formula, symmetry, method, result
double perovskite La₂MgSnO₆, -, r2SCAN+rVV10, computed VBM–CBM gap 4.86 eV
radium protactinium oxide Ra₂Pa₂O₇, No. 74, r²SCAN, theoretical density 8.40 g/cm^3; E_compound − E_competing phases -183 meV per atom; cohesive energy (E_coh) 6.86 eV per atom